{"formula": "gaseous Ni(Me-amd)2⁺", "case": "doublet, cation of: bis(N,N'-dimethylacetamidinato)nickel", "xc": "ωB97M-V//ωB97X-D3(BJ)", "quartet–doublet electronic energy gap (E_Q − E_D) [eV]": 0.56}